Ta5Mn4Ni (space group P4/mmm)
functional: r2SCAN meta-GGA
remark: doubtful: two programs disagree under PBEsol
lattice constant c: 15.20 Å
mean distance from the Ni site to its 8 nearest neighbours: 2.652 Å

hexagonal Fe3Ge, under uniaxial strain of +2.4% in the [0001] direction
functional: DFT (PBEsol)
net moment: 1.57 μB/atom
experimental value: unstrained Fe3Ge (Ni3Sn type (D019), P63/mmc): saturation moment per atom = 1.65 μB (extrapolated to 0 K)

ZrTaAu8 (space group Cmmm)
functional: DFT (PBEsol)
density of states within about 0.2 eV of the Fermi level: 0.490 states/eV per atom

SrTiH4 (space group R-3m), at 8 GPa
functional: r2SCAN meta-GGA
volume: 9.7 Å³/atom